Calculated properties

When a Zn atom (bonded to 5 O; 3.78 Å from the defect) at an O vacancy (charge 0; the missing O was bonded to 4 Zn; nearest metals Zn at 1.4 Å, Zn at 1.9 Å, Zn at 1.9 Å, Ga at 3.3 Å and Zn at 3.5 Å) in Ga-Zn-O in the amorphous phase (Ga:Zn at. ratio 1:5) is calculated with r2SCAN (remark: not checked against measurements; a learned potential made the glass; with the core hole its sign may differ), the initial-state zinc 1s core-electron binding energy minus its mean value in the film without defects is -0.30 eV and the initial-state chemical shift of the Zn 1s XPS binding energy from the same atom's defect-free value is -0.17 eV.

When the conversion of surface-bound MoOCl4 and AlH3 into surface-bound AlH3Cl and MoOCl3 on Mo(110) is calculated with r2SCAN+rVV10//rev-vdW-DF2 (remark: the same calculation in rev-vdW-DF2 missed its lab check; the barrier may be far too high, as the path may not begin at the reactant's lowest pose; only an estimate, as no saddle converged), the energy barrier measured from the isolated adsorbed reactants is 0.75 eV.